DFT results

Crystal, Symmetry, Method, Remark, Result, lab value
lanthanum lutetium oxide, P6₃/mmc, SevenNet-l3i5 (machine-learned potential), -, C44 63.76 GPa; Voigt-Reuss-Hill Poisson ratio ν_VRH 0.305; aggregate compressional wave velocity V_P 5.224 km/s; aggregate shear-wave velocity V_S 2.767 km/s; Θ_D (elastic) 363.8 K, -
BaAuAgGe₂, I-4m2, PET-MAD-S 1.6 (machine-learned potential), -, C44 41.80 GPa; Voigt-Reuss-Hill Poisson ratio ν_VRH 0.290; aggregate compressional wave velocity V_P 3.583 km/s; aggregate shear-wave velocity V_S 1.948 km/s; Θ_D (elastic) 228.8 K, -
CaScSe₂, P4/mmm, MACE-MPA-0 (machine-learned potential), -, C44 28.81 GPa; Voigt-Reuss-Hill Poisson ratio ν_VRH 0.235; aggregate compressional wave velocity V_P 5.031 km/s; aggregate shear-wave velocity V_S 2.961 km/s; Θ_D (elastic) 342.4 K, -
Ni₅Zn₂As, I4/mmm, PET-OMat-S (machine-learned potential), -, C44 81.30 GPa; Voigt-Reuss-Hill Poisson ratio ν_VRH 0.335; aggregate compressional wave velocity V_P 5.243 km/s; aggregate shear-wave velocity V_S 2.613 km/s; Θ_D (elastic) 383.9 K, -
FeCo₂Ni₂, R-3m, MEAM (force field), -, C44 67.29 GPa; Voigt-Reuss-Hill Poisson ratio ν_VRH 0.321; aggregate compressional wave velocity V_P 5.923 km/s; aggregate shear-wave velocity V_S 3.039 km/s; Θ_D (elastic) 453.1 K, -
NbMoN2, P63/mmc, PET-MAD-S 1.6 (machine-learned potential), -, C44 233.4 GPa; Voigt-Reuss-Hill Poisson ratio ν_VRH 0.217; aggregate compressional wave velocity V_P 7.776 km/s; aggregate shear-wave velocity V_S 4.672 km/s; Θ_D (elastic) 703.3 K, -
BeTl₂GeTe₄, I-42m, PET-OMat-S (machine-learned potential), -, C44 8.65 GPa; Voigt-Reuss-Hill Poisson ratio ν_VRH 0.289; aggregate compressional wave velocity V_P 2.375 km/s; aggregate shear-wave velocity V_S 1.293 km/s; Θ_D (elastic) 136.8 K, -
AgSnBi, I4mm, PET-OMAD-S (machine-learned potential), -, C44 6.24 GPa; Voigt-Reuss-Hill Poisson ratio ν_VRH 0.428; aggregate compressional wave velocity V_P 2.701 km/s; aggregate shear-wave velocity V_S 0.959 km/s; Θ_D (elastic) 112.2 K, -
ZrTi₂Pt₃Si₃, P3m1, SevenNet-0 (machine-learned potential), -, C44 20.44 GPa; Voigt-Reuss-Hill Poisson ratio ν_VRH 0.437; aggregate compressional wave velocity V_P 4.533 km/s; aggregate shear-wave velocity V_S 1.518 km/s; Θ_D (elastic) 196.7 K, -
RbF₂, I4/mmm, DFT (r2SCAN), -, C44 7.59 GPa; Voigt-Reuss-Hill Poisson ratio ν_VRH 0.288; aggregate compressional wave velocity V_P 3.291 km/s; aggregate shear-wave velocity V_S 1.796 km/s; Θ_D (elastic) 224.7 K, -
La₄InGa₂, R-3m, PET-OMat-S (machine-learned potential), -, C44 14.62 GPa; Voigt-Reuss-Hill Poisson ratio ν_VRH 0.384; aggregate compressional wave velocity V_P 2.930 km/s; aggregate shear-wave velocity V_S 1.274 km/s; Θ_D (elastic) 137.2 K, -
Hf₂ZrS₃Se₃, R3, PET-OMat-S+D3(BJ) (machine-learned potential), -, C44 15.35 GPa; Voigt-Reuss-Hill Poisson ratio ν_VRH 0.220, -
RbGeVCl₆, P312, DFT (PBEsol), -, C44 6.95 GPa; largest local magnetic moment (spin contribution) 1.865 μ_B; Voigt-Reuss-Hill Poisson ratio ν_VRH 0.325; aggregate compressional wave velocity V_P 3.175 km/s; aggregate shear-wave velocity V_S 1.616 km/s; Θ_D (elastic) 175.0 K, -
V₃Mo₄, I4/mmm, MACE-MPA-0 (machine-learned potential), -, C44 50.35 GPa; Voigt-Reuss-Hill Poisson ratio ν_VRH 0.372; aggregate compressional wave velocity V_P 6.657 km/s; aggregate shear-wave velocity V_S 3.002 km/s; Θ_D (elastic) 411.1 K, -
Pd₂AgSn₄, R-3m, DFT (PBEsol), -, C44 32.58 GPa; Voigt-Reuss-Hill Poisson ratio ν_VRH 0.370; aggregate compressional wave velocity V_P 3.755 km/s; aggregate shear-wave velocity V_S 1.706 km/s; Θ_D (elastic) 205.7 K, -
Ti3Mo2, R-3m, EAM (force field), -, C44 55.34 GPa; Voigt-Reuss-Hill Poisson ratio ν_VRH 0.298; aggregate compressional wave velocity V_P 5.953 km/s; aggregate shear-wave velocity V_S 3.192 km/s; Θ_D (elastic) 414.3 K, "Ti0.6Mo0.4 (alloy, bcc (β), Im-3m): Debye temperature 365 K (calorimetric, low-temperature specific heat)"
SnGe₄, I4₁/a, SevenNet-l3i5 (machine-learned potential), -, C44 21.34 GPa; Voigt-Reuss-Hill Poisson ratio ν_VRH 0.337; estimated Vickers hardness (empirical correlation) 3.046 GPa; aggregate compressional wave velocity V_P 3.950 km/s; aggregate shear-wave velocity V_S 1.960 km/s; Θ_D (elastic) 221.4 K, -
SrSnS3, R-3, MACE-MPA-0+D3(BJ) (machine-learned potential), -, C44 17.12 GPa; Voigt-Reuss-Hill Poisson ratio ν_VRH 0.357; aggregate compressional wave velocity V_P 4.474 km/s; aggregate shear-wave velocity V_S 2.107 km/s; Θ_D (elastic) 240.2 K, -
SrPdSb, I41md, SevenNet-l3i5 (machine-learned potential), -, C44 13.34 GPa; Voigt-Reuss-Hill Poisson ratio ν_VRH 0.388; aggregate compressional wave velocity V_P 3.533 km/s; aggregate shear-wave velocity V_S 1.514 km/s; Θ_D (elastic) 168.7 K, -
Sc5Bi4Te, I4/m, PET-MAD-S 1.6 (machine-learned potential), -, C44 21.03 GPa; Voigt-Reuss-Hill Poisson ratio ν_VRH 0.273; aggregate compressional wave velocity V_P 3.705 km/s; aggregate shear-wave velocity V_S 2.070 km/s; Θ_D (elastic) 228.8 K, -
YAgS₂, P3m1, PET-OMat-S (machine-learned potential), -, C44 6.78 GPa; Voigt-Reuss-Hill Poisson ratio ν_VRH 0.377; aggregate compressional wave velocity V_P 4.213 km/s; aggregate shear-wave velocity V_S 1.873 km/s; Θ_D (elastic) 219.7 K, -
In₄AlN₃P₂, R3m, PET-OMat-S (machine-learned potential), -, C44 33.54 GPa; Voigt-Reuss-Hill Poisson ratio ν_VRH 0.338; estimated Vickers hardness (empirical correlation) 4.810 GPa; aggregate compressional wave velocity V_P 4.961 km/s; aggregate shear-wave velocity V_S 2.455 km/s; Θ_D (elastic) 310.0 K, -
WPd₂Ag, P4/mmm, EAM (force field), -, C44 49.08 GPa; Voigt-Reuss-Hill Poisson ratio ν_VRH 0.381, -
Sc₅GeS₄, I4/m, PET-OMat-S (machine-learned potential), -, C44 38.63 GPa; Voigt-Reuss-Hill Poisson ratio ν_VRH 0.261; aggregate compressional wave velocity V_P 6.582 km/s; aggregate shear-wave velocity V_S 3.744 km/s; Θ_D (elastic) 468.5 K, -
Zr₂Co₂Al, P4/mbm, PET-OMat-S (machine-learned potential), -, C44 54.39 GPa; Voigt-Reuss-Hill Poisson ratio ν_VRH 0.357; aggregate compressional wave velocity V_P 5.382 km/s; aggregate shear-wave velocity V_S 2.540 km/s; Θ_D (elastic) 337.0 K, -
BaAg2GaSn, P4/nmm, PET-MAD-S 1.6 (machine-learned potential), -, C44 24.55 GPa; Voigt-Reuss-Hill Poisson ratio ν_VRH 0.323, -
NbSn₂, I4/mcm, PET-OMat-S (machine-learned potential), -, C44 40.61 GPa; Voigt-Reuss-Hill Poisson ratio ν_VRH 0.244; aggregate compressional wave velocity V_P 4.461 km/s; aggregate shear-wave velocity V_S 2.596 km/s; Θ_D (elastic) 302.2 K, -
Zr₂In, P6₃/mmc, PET-OMAD-S (machine-learned potential), -, C44 40.10 GPa; Voigt-Reuss-Hill Poisson ratio ν_VRH 0.305; aggregate compressional wave velocity V_P 4.599 km/s; aggregate shear-wave velocity V_S 2.436 km/s; Θ_D (elastic) 291.1 K, -
Ba₂FeBiO₆, Fm-3m, DFT (PBEsol), not the ground state, C44 54.61 GPa; largest local magnetic moment (spin contribution) 2.402 μ_B; Voigt-Reuss-Hill Poisson ratio ν_VRH 0.290; aggregate compressional wave velocity V_P 5.463 km/s; aggregate shear-wave velocity V_S 2.971 km/s; Θ_D (elastic) 409.5 K, -
scheelite-type calcium molybdate, I4₁/a, PET-OMat-S (machine-learned potential), -, C44 29.04 GPa; Voigt-Reuss-Hill Poisson ratio ν_VRH 0.309; aggregate compressional wave velocity V_P 5.293 km/s; aggregate shear-wave velocity V_S 2.784 km/s; Θ_D (elastic) 389.9 K, "C44 36.9 GPa (tetragonal 4/m, single crystal), Poisson's ratio 0.286 (tetragonal, single crystal, 298 K, Hill average of single-crystal constants, adiabatic, ultrasonic pulse), longitudinal speed of sound 5.634 km/s (293 K, Hill average from single-crystal elastic constants), transverse speed of sound 3.066 km/s (tetragonal, single crystal, 298 K, Hill average of single-crystal constants, adiabatic, ultrasonic pulse), Debye temperature 432.8 K (298 K, from elastic constants, Hill average from single-crystal elastic constants, ultrasonic pulse)"
Ta2MoCo, P4/mmm, EAM (force field), -, C44 87.91 GPa; Voigt-Reuss-Hill Poisson ratio ν_VRH 0.342; aggregate compressional wave velocity V_P 4.423 km/s; aggregate shear-wave velocity V_S 2.167 km/s; Θ_D (elastic) 289.7 K, -
BaAl4O7, P63/m, DFT (r2SCAN), -, C44 88.63 GPa; Voigt-Reuss-Hill Poisson ratio ν_VRH 0.263; aggregate compressional wave velocity V_P 8.276 km/s; aggregate shear-wave velocity V_S 4.696 km/s; Θ_D (elastic) 687.3 K, -